crystal & symmetry & case & functional & remark & result \\
\hline
single Pt atom on free-standing ML 1T-HfSe$_2$ with a top-bottom Se vacancy pair at the shortest possible separation & - & - & RPBE on r2SCAN+rVV10 geometries & not checked against measurements; may not be converged; the empty opening is metastable; leaving the opening costs more & activation energy for penetration of the sheet from the site where it lands 1.10 eV \\
wurtzite AlN & - & iridium-for-aluminum substitution & DD-RSH-CAM & spin-orbit coupling matters here, and is left out; less sure for a partly filled d or f shell & charge-state transition level (-/2-) referenced to the VBM 5.11 eV; charge-state transition level (-/2-) under the CBM 1.29 eV; charge-state transition level (2-/3-) referenced to the VBM 5.80 eV; charge-state transition level (2-/3-) under the CBM 0.59 eV \\
the gas-phase dissociative electron attachment e⁻ + Si(OH)(OEt)2 → Si(OEt)2 + OH⁻ & - & - & r2SCAN-D4//ωB97X-D3(BJ) & not checked against measurements & 0 K thermochemical limit for the reaction 1.94 eV \\
rock salt AlN with Ca on 16.7% of the cation sites and Zr on 16.7% of the cation sites & - & stress-free, one quasi-random Al32Ca8Zr8N48 cell & r2SCAN+rVV10 & - & ECN of N 4.7; average bond length l$_{av}$ of N 2.072 Å \\
reduced-density amorphous InGaZnO$_4$ (ρ = 5.24 g cm⁻³) & - & Zn atom (bonded to 4 O; 2.78 Å from the defect) at an O vacancy (charge +2; the missing O was bonded to 1 Ga and 3 Zn; nearest metals Zn at 1.8 Å, Ga at 2.0 Å, Zn at 2.8 Å, Zn at 2.8 Å and In at 3.5 Å) & LAK on r2SCAN geometries & such values missed their lab check; a learned potential made the glass; includes a lasting rearrangement of the glass & ⁶⁷Zn quadrupole coupling C_Q (eQV_zz/h) -45.3 MHz \\
α-quartz SiO2(10-10) with 7.6 vicinal silanols per nm² & - & etch step (*O)3Si(OH) + HCl(g) → (*O)3SiCl + H2O(g) (HCl replacing OH), simulation cell of 1.31 nm² & r2SCAN+rVV10 & so low a frequency is only rough & TS imag. freq. (lower limit) 60 cm-1 \\
ZrN & Fm$\bar{3}$m, No. 225 & hydrogen trapped by the zirconium vacancy, H adjacent to 1 N & r2SCAN & not checked against measurements & E$_b$ of interstitial H to the vacancy (no ZPE, E$_b$ > 0 for attraction) 0.63 eV; interstitial H–vacancy binding energy including zero-point energy (positive = attractive) 0.60 eV \\
atomic Cl adsorbed on a free monolayer of MoS2, with one top S in 16 missing & - & θ = 0.72 nm⁻² & rev-vdW-DF2//r2SCAN+rVV10 & not checked against measurements & energy of adsorption, negative when adsorption is favorable -3.14 eV; adsorption energy E$_{ads}$, with ½ E(Cl$_2$) as the adsorbate reference -1.73 eV \\